First-principles data

Formula, Space group, System, Theory, Remark, Isotropic hyperfine parameter a for zirconium-91 [MHz]
monoclinic ZrO2, P21/c, "Zn on Zr's site, charge -1, spin 1/2, about C1 symmetry, nucleus: Zr with 7 O at 2.06 to 2.28 Å, 2.13 Å from the atom with the most spin", DFT-HSE06, this charge is never the stable one; the isotropic part is numerically unsure by about 3 MHz; the isotropic part lacks core polarization, 10.5